Formula  Symmetry  Theory  Remark  Result
I3 In2 Na1  Immm, No. 71  r²SCAN  -  volume 39.8 Å^3/atom
Cs4 Se1 Te1  P4/mmm, No. 123  PBEsol+D3(BJ)-ATM  -  Hill-averaged shear modulus GH 4.58 GPa; Hill Young's modulus EH 12.41 GPa; elastic modulus C11 19.96 GPa; elastic modulus C12 11.61 GPa; elastic modulus C13 10.75 GPa
Co3 Ti4 W1  P4/mmm, No. 123  PBEsol  -  bulk modulus B 195 GPa
Al1 Ga2 N2 P1  Imm2, No. 44  PBEsol  doubtful: the gap is so narrow that the bands may be crossed or inverted  calculated VBM–CBM gap 0.08 eV